PBE0-D3(BJ) on r2SCAN+rVV10 geometries predicts that the reaction Hf-O + HCl → Hf-Cl + H-O of one molecule with one Hf-O bond in a-HfAl2O5 (at one 2.11 Å bond picked as typical, with the attacked Hf bonded to 7 O, and the leaving O to 2 Al and 1 Hf at angles of 100° and 101° to the bond) (remark: a learned potential made the glass) has a calculated gamma-point energy gap of the simulation cell before exposure to the molecule of 6.57 eV.

HSE predicts that S on O's site next to Ti on Hf's site in monoclinic HfO2 (space group P21/c) (charge -2, spin 1, on the O site with 3 Hf at a mean 2.08 Å, about C1 symmetry, nucleus: O with 3 Hf at 2.10 to 2.19 Å and 1 Ti at 2.28 Å, 2.28 Å from the atom with the most spin) (remark: the sign means little, as η is near 1) has an eQV_zz/h at the ¹⁷O nucleus of -0.57 MHz and a quadrupole asymmetry parameter of 0.95.